Calculated properties

Q: What does DFT-PBEsol give for the (010) surface of Al2Cu (Cmcm) (11.7 Å film)?
A: The surface energy is 1.30 J/m2.

Q: What does DFT-PBEsol give for a (11-20)-oriented surface of ordered In0.4Ga0.2Al0.4P (R3m) (8.0 Å film)?
A: The calculated band gap is 1.30 eV.

Q: What does DFT-r2SCAN give for MoW2O9 (P-3m1)?
A: The calculated band gap is 0.62 eV.

Q: What does DFT-PBEsol give for Sn replacing Al (Sn_{Al}) in A15 Nb3Al (Pm-3n) (1 in 8)?
A: The substitution energy is -0.12 eV.

Task: estimate the DFT-PBEsol result for a (11-20)-oriented surface of hexagonal CsMgCl3 (7.4 Å film).
Answer: electron affinity 1.30 eV

Q: What does DFT-PBE give for a sheet of WSSe (R3m) (2 layers) (remark: doubtful)?
A: The electron affinity is 4.57 eV.

Task: estimate the DFT-PBE result for a (11-20)-oriented surface of HfZrCN (P3m1) (9.6 Å film).
Answer: mean distance to the nearest neighbour 2.195 Å, distance between the film's outermost nuclei 8.041 Å and shortest distance between two atoms 2.089 Å

Q: What does PET-OMat-S (machine-learned potential) give for Al3GaSe4 (I-42m)?
A: The formation energy is -0.37 eV/atom.

Task: estimate the rigid-ion Morse (force field) result for a (010)-oriented surface of Sc2TiSiO7 (Cm) (8.7 Å film).
Answer: surface energy 1.52 J/m2

Task: estimate the DFT-PBE result for the (101) surface of NiGa2Se4 (I-42m) (14.8 Å film).
Answer: work function 5.39 eV

Task: estimate the DFT (LDA) result for a two-dimensional (2D) nanosheet of SnBiSbTe4 (R3m) (2 layers) (remark: doubtful).
Answer: ionization potential 5.05 eV

Task: estimate the DFT-r2SCAN result for a (010)-oriented surface of TiVO4 (titanium vanadium oxide) (Pmn21) (11.1 Å film).
Answer: work function 5.10 eV

Q: What does DFT-PBE give for TlInP2S7 (C2)?
A: The lattice constant a is 8.915 Å, the lattice constant b is 10.17 Å, the lattice constant c is 6.854 Å and the β of the conventional cell is 101.1 °.

Q: What does DFT-r2SCAN give for alpha-quartz SiO2 (P3221)?
A: The calculated band gap is 6.59 eV.
Experiment gives SiO2 (P3221) a band gap of 9.0 eV (quartz, approximate).

Task: estimate the DFT-r2SCAN result for HfGeZrTiO8 (C2).
Answer: lattice constant a 6.944 Å, lattice constant b 10.47 Å and lattice constant c 4.910 Å

Q: What does MACE-MPA-0 (machine-learned potential) give for rutile HfO2?
A: The formation energy is -3.71 eV/atom.
Experimentally, HfO2 (phase not stated) has a formation enthalpy of -1136 kJ/mol.